| formula | space group | functional | lowest Γ-point phonon frequency excluding acoustic modes (imaginary reported as negative) [1/cm] |
|---|---|---|---|
| La$_{3}$In$_{2}$ | I4/mmm | HSE | 24.90 |